Simulation summary

Within r²SCAN+rVV10, monoclinic C$_{12}$H$_{8}$FeMoN$_{2}$O$_{4}$ (space group P2$_{1}$/m) is found to have a Bader volume averaged over N sites of 12.6 Å³, a Bader volume averaged over H sites of 6.2 Å³, a Bader volume averaged over Fe sites of 10.2 Å³, a Bader volume averaged over Mo sites of 11.2 Å³, a Bader volume averaged over C sites of 9.7 Å³ and a Bader volume averaged over O sites of 17.4 Å³.